{"compound": "monoclinic ZrO2", "system": "substitutional palladium impurity at the zirconium site (PdZr), charge +1, spin 1/2, about C1 symmetry, nucleus: Zr with 7 O at 2.05 to 2.36 Å, 2.36 Å from the atom with the most spin", "method": "HSE06 hybrid DFT", "remark": "hardly checked against measurements for such a metal; a lower, rearranged state exists; the isotropic part is numerically unsure by about 3 MHz; the isotropic part lacks core polarization", "principal ⁹¹Zr hyperfine value (smallest in size) [MHz]": 6.32, "principal ⁹¹Zr hyperfine value (middle in size) [MHz]": 6.83, "principal ⁹¹Zr hyperfine value (largest in size) [MHz]": 7.77}
{"compound": "wurtzite AlN", "system": "hafnium-titanium pair (HfAl–TiAl), charge 0, spin 1, about C1 symmetry, nucleus: Hf with 4 N at 2.02 to 2.09 Å, part of the defect, 2.91 Å from the atom with the most spin", "method": "HSE06 hybrid DFT", "remark": "hardly checked against measurements for such a metal; the isotropic part lacks core polarization", "isotropic ¹⁷⁷Hf hyperfine coupling a [MHz]": 22.4, "axial ¹⁷⁷Hf hyperfine coupling b (A∥ = a + 2b) [MHz]": 11.0}
{"compound": "zircon-type ZrSiO4", "system": "hydrogen interstitial defect (H_i), charge 0, spin 1/2, about C1 symmetry, nucleus: Zr with 8 O at 2.16 to 2.34 Å and 1 H at 2.53 Å, with the most spin", "method": "r2SCAN on HSE06 geometries", "remark": "this charge is never the stable one", "net spin on the atom (in its Voronoi cell) [electrons]": 0.649}
{"compound": "rhombohedral perovskite LaAlO3", "system": "nitrogen-nitrogen pair (NO–NO), charge +4, C1 symmetry, local vibrational mode: the only one, mainly a stretch of N-N", "method": "HSE06 at r2SCAN's lattice", "remark": "its lab check passed, but had no case like this; the structure may be metastable in r2SCAN", "harmonic wavenumber [cm-1]": 2402}
{"compound": "F-bearing amorphous Al2O3, rearranged", "system": "one impact of a neutral 15 eV Ar atom, incidence normal to the surface, impact site 0.1 Å from the uppermost Al atom, passing 0.84 Å from F sitting 1.3 Å above the top and 0.10 Å from Al sitting at the top, target at 0 K, taken at the strongest force on the projectile", "method": "RPBE on r2SCAN geometries", "remark": "not checked against measurements; one trajectory, not a mean; a learned potential made the glass", "potential energy (relative to the slab at rest and the projectile far away) [eV]": 4.50}
{"compound": "F on O's site in amorphous In-Ga-Zn oxide (In:Ga:Zn = 3:1:1)", "system": "mean over sites", "method": "DD-PBE0 + transition-state theory with r2SCAN prefactors", "remark": "a learned potential made the glass; not checked against measurements; a lower hop is often missed; one hop doesn't show how mobile it is", "log10 of the lowest-barrier hop's rate per second (charge +1, F moves to another place, at 100 °C)": -6.6, "log10 of the lowest-barrier hop's rate per second (charge +1, F moves to another place, at 250 °C)": -1.0, "log10 of the lowest-barrier hop's rate per second (charge +1, F moves to another place, at 400 °C)": 2.1}
{"compound": "amorphous Ga-Zn-O with Ga:Zn = 1:1", "system": "O atom (bonded to 1 Ga and 3 Zn; 3.05 Å from the defect) at an O vacancy (charge 0; the missing O was bonded to 3 Ga; nearest metals Ga at 1.6 Å, Ga at 1.7 Å, Ga at 2.4 Å, Zn at 3.0 Å and Zn at 3.4 Å)", "method": "LAK on r2SCAN geometries", "remark": "such values missed their lab check; a learned potential made the glass", "quadrupole coupling C_Q of ¹⁷O [MHz]": 3.14}
{"compound": "CH3CH(CH3)OH* → CH3C(CH3)OH* + H* on Mo(110) precovered with 1.8 CH2CHCHCH2/nm²", "system": "surface cell area 1.12 nm²", "method": "harmonic transition-state theory on RPBE//rev-vdW-DF2", "remark": "the layer has a lower arrangement that the search missed; any barrier to entering the layer is left out; may be too fast, as any rise to the separated fragments isn't counted", "log10 of the reaction probability per collision from the gas (300 °C, if the layer doesn't block it)": -15.0}
{"compound": "zinc-blende SiGe", "space_group": "#216", "system": "substitutional gold impurity at the silicon site (AuSi), atomically ordered alloy, global-minimum geometry for each charge state q", "method": "DD-r2SCAN", "remark": "the spin is unsure; not checked against measurements", "lowest principal value of the elastic dipole (positive if it expands the crystal) (charge -1, Fermi level at the valence band top) [eV]": -6.2, "middle principal value of the elastic dipole (positive if it expands the crystal) (charge -1, Fermi level at the valence band top) [eV]": 7.2, "highest principal value of the elastic dipole (positive if it expands the crystal) (charge -1, Fermi level at the valence band top) [eV]": 7.2}
{"compound": "cation–anion codoped Pca2₁ ZrO2 (Sc on 3.12% of cation sites, Cl on 1.56% of anion sites)", "system": "σ = 0, one Zr31ScO63Cl SQS supercell, coherent polarization reversal with polar/spacer layer exchange", "method": "r2SCAN+rVV10", "remark": "not checked against measurements; the band's highest image may be no saddle; another path to the same state is lower", "switching barrier [meV per formula unit]": 95.7}
{"compound": "InAlP2 (P-4m2) with Mg on 3.12% of the Al sites (3.4×10²⁰ cm⁻³)", "system": "ordered alloy, periodic array of neutral dopants, at the undoped r2SCAN lattice, no spin-orbit coupling", "method": "r2SCAN meta-GGA", "remark": "not checked against measurements", "Fermi level below the valence band edge (undoped host with as many holes in rigid bands) [eV]": 0.151, "density of states at the Fermi level (undoped host with as many holes in rigid bands) [per eV per cm³]": 4.2e+21}
{"compound": "Cl at the coincidence interface of Mo(110) with two sheets of graphene", "system": "1 solute per 1.12 nm², 16:22 surface-cell coincidence, twist 6.2°, graphene strain -0.1% and -2.6%", "method": "rev-vdW-DF2", "remark": "not checked against measurements; an idealized interface, with no sites tried inside the graphene; a lower, rearranged form isn't counted", "segregation energy from a substitutional site in bulk Mo (negative if bound) (most stable site) [eV]": -3.11}